* GaBaLiP2 [C2/m, monoclinic], (110) surface plane, 7.6 Å film: r2SCAN theoretical bandgap energy 1.21 eV
* tetragonal antiperovskite Li2HOCl, freestanding sheet, 2 layers: HSE06+D3(BJ) theoretical bandgap energy 1.20 eV
* Mg4ZnGa, (110) film, about 12 Å thick, with Si for the outermost Ga: HSE12 (remark: doubtful) DOS within ~0.2 eV of E_F 0.244 states/eV per atom
* AlCoRuTa [F-43m, cubic], Ni-for-Co substitution, 1 in 8: r2SCAN DOS within ~0.4 eV of E_F 0.377 states/eV per atom, spin polarization P close to the Fermi level 83.38 %, M_tot per cell 9 μ_B, highest spin magnetic moment among all atomic sites 1.278 μ_B
* WRu4Al3 [I4/mmm], (100) surface, 4.2 Å film: HSE06 WF 4.68 eV
* Pb3Sn2Se2Te3 [C2/m]: PET-OMAD-S (machine-learned potential) mean atomic volume 30.4 Å³ per atom
* Hf3S5Te [P31m, trigonal], neutral antisite Te on the S sublattice (site 1 of 2), 27-atom cell, from the pure elements: HSE06+D3(BJ) (remark: doubtful: it includes the strain energy of another functional's geometry) E_form 1.33 eV
* Zn2Mg2Sr [I4/mmm, tetragonal], (100) surface plane, 11.0 Å film: HSEsol WF 3.32 eV
* Au2Sr4BaO8 [I4/mmm, tetragonal]: PBEsol+D3(BJ) hole eff. mass (directional harmonic avg.) 1.500 m_0
* Al4ScN5 [Cm, monoclinic], neutral antisite Sc on the Al sublattice (site 3 of 4), 50-atom cell, from the pure elements: HSE06 (remark: doubtful: it includes the strain energy of another functional's geometry) E_form -0.13 eV
* In6Pd [P4/mmm, tetragonal], neutral In monovacancy (site 1 of 3), 28-atom cell, Pd-rich: r2SCAN E_form -0.06 eV
* Co3Si [I4/mmm, tetragonal], (100) surface plane, 5.3 Å film: PBEsol nearest-neighbor distance averaged over all atoms 2.377 angstrom, extent of the slab's atomic coordinates along the surface normal 3.586 angstrom, minimum atomic pair distance r_min 2.363 angstrom
* AlGaInP3 [Cmc21, orthorhombic], (110) surface plane, 3.9 Å film: r2SCAN γ_surf 0.65 J m⁻²
* SnGe3 [P-1, triclinic]: HSE06 DOS within ~0.4 eV of E_F 0.037 states/eV per atom
* InMgCsAs2 [C2/m, monoclinic], neutral As monovacancy (5-fold site), 30-atom cell: r2SCAN theoretical largest gap near E_F 0.905 eV, theoretical HOMO-LUMO gap 0.000 eV
* PdCs2I2Cl4 [I4/mmm, tetragonal], neutral antisite I on the Cl sublattice, 36-atom cell, from the pure elements: HSE06 (remark: doubtful: it includes the strain energy of another functional's geometry) E_form 0.79 eV
* VSnPtSe6 [Cm], sheet, 1 layer: r2SCAN+D3(BJ) formation energy per atom -0.43 eV per atom
* Pd8PtAs2 [P-1, triclinic], neutral Pd monovacancy (next to 2 As), 33-atom cell: PBEsol DOS within ~0.4 eV of E_F 0.713 states/eV per atom
* NiMgSi [I4/mmm, tetragonal]: r2SCAN DOS within ~0.4 eV of E_F 0.493 states/eV per atom
* Nb2Au [I4/mcm]: PBEsol DOS within ~0.4 eV of E_F 1.014 states/eV per atom
* SnSi13 [I-4m2, tetragonal]: HSE06 theoretical largest gap near E_F 0.879 eV, theoretical HOMO-LUMO gap 0.879 eV
* RuOs3P2O10 [C2/m]: HSE06 theoretical bandgap energy 0.00 eV
* enargite-type Cu3SbS4, Ru-for-Sb substitution, 1 in 4: r2SCAN substitution energy -0.05 eV
* PbBa4At4, (001) surface slab, about 11 Å thick (on the ordered crystal's own axes), with I for the outermost At: PBEsol electron affinity (EA) 2.83 eV